Simulation summary

Within transition-state theory on ωB97M-V//r2SCAN+rVV10, the reaction Hf(NEtMe)4 → HfC12H32N4(H)* (in which the surface's O-H bond parts, with what it took from the surface in brackets; Hf(NEtMe)4 = tetrakis(ethylmethylamido)hafnium) at a full inhibitor layer of trimethoxy(propyl)silane (bound by Si(nPr)(OMe)3 + H* → SiC5H13O2* + CH4O; 2.5 per nm²) on amorphous HfO2 with 6.7 OH per nm² (1.19 nm² cell, gas at 10 Pa) (remark: not checked against measurements; an unconfirmed saddle; one patch of a glass that a learned potential made; other bonds change too; the product can fall back, so it assumes a further step that takes 1 s; with estimated vibrations) is found to have a common logarithm of the net per-site reaction rate in s⁻¹ at 250 °C, competition from other reactions ignored of -19.3 and a common logarithm of the net per-site reaction rate in s⁻¹ at 350 °C, competition from other reactions ignored of -19.1.